compound, space group, case, functional, density of states N(E) averaged over approximately EF ± 0.2 eV [states/eV per atom], energy relative to the unstrained structure [meV atom⁻¹], ⟨σ∥⟩ (tension positive) [GPa]
ZrAl3-type Pd3In, I4/mmm, -0.5% biaxial strain in the (110) plane, r²SCAN, 0.350, 0.544, -1.066